{"compound": "La2FePt3As4", "space_group": "P-4m2", "method": "r2SCAN meta-GGA", "La-site Vzz [×10²¹ V/m²]": -1.02, "asymmetry parameter η of the La EFG tensor": 0.71, "absolute value of the nuclear quadrupole coupling constant of lanthanum [MHz]": 5.06, "highest NQR transition frequency for La [MHz]": 1.03, "Fe-site Vzz [×10²¹ V/m²]": -0.10, "asymmetry parameter η of the Fe EFG tensor": 0.77}
{"compound": "CrCu2Te4", "space_group": "I-42m", "method": "r²SCAN + spin-orbit coupling", "MCA constant [MJ/m³]": 3.90, "magnetic anisotropy energy (MAE) [meV per magnetic atom]": 4.5}
{"compound": "Zn2Rh2Sr3", "space_group": "Pbcm", "method": "r2SCAN meta-GGA", "average Bader volume of Sr [Å³]": 21.2, "average Bader volume of Rh [Å³]": 29.6, "average Bader volume of Zn [Å³]": 25.1}
{"compound": "PdRhCa6", "space_group": "C2/m", "method": "r²SCAN+rVV10", "formation energy [eV per atom]": -0.3}
{"compound": "Ni2La3B2N3", "space_group": "I4/mmm", "method": "r2SCAN meta-GGA", "bare intraband plasma frequency ħω_p [eV]": 4.22, "lowest principal unscreened plasma frequency [eV]": 2.68, "lowest plasmon energy [eV]": 1.49, "optical transparency window width ΔE above the plasmon [eV]": 0.00, "solar absorptance αs (opaque) [%]": 56, "light transmittance τv of a 10 nm layer [%]": 43}
{"compound": "GaCo4Fe7", "space_group": "P-1", "method": "r2SCAN meta-GGA", "Fermi-level density of states [per eV per atom]": 0.42}
{"compound": "ULaNaS4", "space_group": "Imma", "method": "r²SCAN+rVV10", "first-neighbor distance r(U–S) [angstrom]": 2.69, "first-neighbor distance r(Na–S) [angstrom]": 2.76, "first-neighbor distance r(La–S) [angstrom]": 2.87}
{"compound": "TiMg2Sc2", "space_group": "I4/mmm", "method": "r2SCAN meta-GGA", "first-neighbor distance r(Sc–Ti) [angstrom]": 3.03, "closest Mg–Mg contact distance [angstrom]": 3.11}
{"compound": "Mg2Cu2In", "space_group": "P4/mbm", "method": "r2SCAN meta-GGA", "ε2 at 3 eV excluding the intraband (Drude) term": 6.0, "ε2 at 5 eV excluding the intraband (Drude) term": 3.0}
{"compound": "RuCoTa", "space_group": "P63/mmc", "method": "r2SCAN meta-GGA", "average Bader volume of Ta [Å³]": 12.5, "average Bader volume of Co [Å³]": 12.2, "average Bader volume of Ru [Å³]": 16.1}
{"compound": "GaLaSe2", "space_group": "Pmc21", "method": "r²SCAN+rVV10", "B/G ratio": 1.64, "vl [km s⁻¹]": 4.37, "transverse elastic wave velocity vt [km s⁻¹]": 2.53, "average sound velocity [km s⁻¹]": 2.81, "Debye temp. [K]": 288, "minimum lattice thermal conductivity κ_min [W m-1 K-1]": 0.62}
{"compound": "C6H11BrN2O", "space_group": "P-1", "method": "r²SCAN+rVV10", "elastic constant C11 [GPa]": 19.3, "elastic constant C12 [GPa]": 8.4, "elastic constant C13 [GPa]": 7.0, "elastic constant C22 [GPa]": 28.5, "elastic constant C23 [GPa]": 11.7, "elastic constant C33 [GPa]": 25.6}
{"compound": "Pd2Mg3Sc3", "space_group": "P-62m", "method": "r2SCAN meta-GGA", "ρλ product along the least favorable axis [×10⁻¹⁶ Ω m²]": 17.3}
{"compound": "Co3La2BaO9", "space_group": "P-3", "method": "r²SCAN+U", "first-neighbor distance r(Co–O) [angstrom]": 1.93, "first-neighbor distance r(La–O) [angstrom]": 2.56, "first-neighbor distance r(Ba–O) [angstrom]": 2.74}
{"compound": "AgTeSe4", "space_group": "P2/c", "method": "HSE06 hybrid DFT", "calculated electronic band gap Eg with SOC included [eV]": 0.00}
{"compound": "GaMg3Ca4", "space_group": "P4/mmm", "method": "r2SCAN meta-GGA", "Ga-site Vzz [×10²¹ V/m²]": -1.79, "asymmetry parameter η of the Ga EFG tensor": 0.00, "absolute value of the nuclear quadrupole coupling constant of gallium [MHz]": 7.40, "highest NQR transition frequency for Ga [MHz]": 3.70}
{"compound": "Au9AgPd2", "space_group": "P4/mmm", "method": "r2SCAN meta-GGA", "L* value": 80, "CIELAB a* (+ red, − green)": 1, "b* coordinate in CIELAB colour space": 2, "C*": 2}
{"compound": "Sc2RhCuAl4", "space_group": "Amm2", "method": "r2SCAN meta-GGA", "remark": "metallic, and in good metals electrons carry most of the heat", "B/G ratio": 1.72, "vl [km s⁻¹]": 6.63, "transverse elastic wave velocity vt [km s⁻¹]": 3.79, "average sound velocity [km s⁻¹]": 4.21, "Debye temp. [K]": 491, "minimum lattice thermal conductivity κ_min [W m-1 K-1]": 1.2}
{"compound": "C11H11Br2NO5", "space_group": "P-1", "method": "r²SCAN+rVV10", "mean Bader effective charge QB of C [e]": 0.42, "mean Bader effective charge QB of H [e]": 0.12, "mean Bader effective charge QB of O [e]": -1.07, "mean Bader effective charge QB of N [e]": -0.60, "mean Bader effective charge QB of Br [e]": -0.03}
{"compound": "AgBiSBr2", "space_group": "Cmcm", "method": "r²SCAN+rVV10", "Ag 4d PDOS per atom integrated over occupied states": 9.9, "centre of gravity of the occupied Ag 4d states with respect to the top of the valence band [eV]": -3.10, "Bi 6s PDOS per atom integrated over occupied states": 2.0, "centre of gravity of the occupied Bi 6s states with respect to the top of the valence band [eV]": -10.94, "Bi 6p PDOS per atom integrated over occupied states": 2.1, "S 3p PDOS per atom integrated over occupied states": 4.7}
{"compound": "TmNaP2O7", "space_group": "C2", "method": "r2SCAN meta-GGA", "density of states effective mass for electrons [m₀]": 0.50, "effective density of states for electrons at T = 300 K [per cm³]": 8.8e+18, "energy difference between the first and second conduction bands [eV]": 1.05, "effective mass of holes [m₀]": 4.0, "hole density-of-states effective mass [m₀]": 4.7, "valence band effective density of states Nv at 300 K [per cm³]": 2.5e+20}
{"compound": "Pd2CeSi2", "space_group": "I4/mmm", "method": "r2SCAN meta-GGA", "plasma energy ħω_p [eV]": 3.71, "root-mean-square Fermi velocity [×10⁵ m/s]": 3.84, "ρ·λ [×10⁻¹⁶ Ω m²]": 15.2, "lowest Drude plasma frequency [eV]": 3.43, "highest plasma frequency ωp in any direction [eV]": 4.22, "best-axis ρλ [×10⁻¹⁶ Ω m²]": 11.5}
{"compound": "RuV3Hf2", "space_group": "P63/mmc", "method": "r2SCAN meta-GGA", "Hf-site Vzz [×10²¹ V/m²]": -2.56, "asymmetry parameter η of the Hf EFG tensor": 0.00, "absolute value of the nuclear quadrupole coupling constant of hafnium [MHz]": 208, "highest NQR transition frequency for Hf [MHz]": 44.6, "V-site Vzz [×10²¹ V/m²]": 1.51, "asymmetry parameter η of the V EFG tensor": 0.59}
{"compound": "Ca2SiS4", "space_group": "P21", "method": "r2SCAN meta-GGA", "b-axis hole effective mass [m₀]": 0.85, "hole effective mass along [101] [m₀]": 3.1, "mh* at 10° from [10−1] [m₀]": 5.2}